Computed values

With r2SCAN meta-GGA, we obtain for an O atom (bonded to 1 In and 2 Ga; 3.11 Å from the defect) at an O vacancy holding one H (charge +1; as H on metal; the missing O was bonded to 1 In and 2 Ga; nearest metals Ga at 1.9 Å, Ga at 2.0 Å, In at 2.3 Å, In at 3.3 Å and Ga at 3.5 Å) in amorphous indium-gallium oxide (1:2 In:Ga) (remark: not checked against measurements; a learned potential made the glass; without the cell's charged background, about 0.2 eV higher per unit of positive charge; with the core hole its sign may differ) an initial-state O 1s binding-energy shift (relative to its element's mean in the defect-free film) of 0.26 eV and an initial-state O 1s binding-energy shift (relative to the same atom without the defect) of 0.06 eV.

Calculations on the conversion of HF + Ge(OH)3(OGeF(OH)2) to GeF2(OH)2 + Ge(OH)4 in water (1 M undissociated species in pure water, implicit solvent only) with PBE0-D3(BJ)/SMD//B3LYP-D4 (remark: checked against only a few measurements; the continuum hydrates HF too weakly) yield a Gibbs energy of reaction at 25 °C of -20.6 kJ/mol.

With HSE06 (partly with r²SCAN force constants) + T-matrix and Boltzmann transport, we obtain for a zinc-on-boron substitution in cubic boron monoarsenide (defects of charge -1 at 1 × 10²⁰ cm⁻³, no scattering by free electrons or holes) (remark: the same calculation in r2SCAN missed its lab check on dopants that give free carriers) a lattice thermal conductivity at 300 K (free paths limited by boundaries to 20 nm) of 18.7 W/(m K), a lattice thermal conductivity at 300 K (free paths limited by boundaries to 100 nm) of 48.8 W/(m K) and a lattice thermal conductivity at 300 K (free paths limited by boundaries to 1000 nm) of 94.8 W/(m K).

With rev-vdW-DF2, we obtain for RuSi(110) (CsCl prototype, Ru/Si termination) with Cu on one Si site 2.1 Å deep a height of Cu above the clean surface's top atoms of -2.15 Å, a displacement of Cu from the lattice site of 0.05 Å, a distance from Cu to the nearest Ru of 2.51 Å, a distance from Cu to the nearest Si of 2.87 Å, a Bader charge of Cu of 0.16 e and a largest displacement of a host atom of 0.10 Å.

With r²SCAN on r²SCAN+rVV10 geometries, we obtain for a free-standing (100) film of 3 cation layers cut from polar orthorhombic (Pca21) ZrO2 (polar axis c, bare) (remark: not checked against measurements) an energy of the crystal that it was cut from relative to the bulk monoclinic (P21/c) phase of 50.0 meV per cation.

With r²SCAN-D4/SMD//B3LYP-D4, we obtain for Ge–H bond scission by HF2⁻(aq) in the SiGe model cluster GeH(SiH3)F–H (3 additional explicit water molecules, 1 M etchant, associative mechanism) (remark: this method missed its lab check; the change with temperature is unreliable; ωB97M-V's barriers for Ge and SiGe are far above those from measured etch rates) a log10 of the Eyring rate per bond in s⁻¹ (80 °C, 1 mol/L of etchant) of -3.1.

With HSE06 hybrid DFT, we obtain for an aluminum–oxygen divacancy in θ-aluminium oxide (charge 0, spin 1/2, on the Al site with 4 O at a mean 1.77 Å and the O site with 3 Al at a mean 1.83 Å, about Cs symmetry, nucleus: Al with 6 O at 1.88 to 1.96 Å, part of the defect, 3.6 Å from the atom with the most spin) (remark: the isotropic part lacks core polarization) an isotropic ²⁷Al hyperfine coupling a of -0.56 MHz and an axial ²⁷Al hyperfine coupling b (A∥ = a + 2b) of 0.42 MHz.

Calculations on the etch step (*N)2(*NH)Si(OCH3) + H2O(g) → (*N)2Si(OCH3)(OH)···*NH2 (H2O adding across the Si-N back bond (to *NH)) on β-Si3N4(0001) (NH2: 6.0 nm⁻², NH: 6.0 nm⁻²) (simulation box with 1.50 nm² in-plane area) with r²SCAN+rVV10 yield a highest occupied level of the slab (before the step, relative to vacuum) of -4.30 eV, a lowest unoccupied level of the slab (before the step, relative to vacuum) of -0.53 eV and a change in the cell's outward dipole (at the transition state, from the surface before the step) of -0.09 e Å.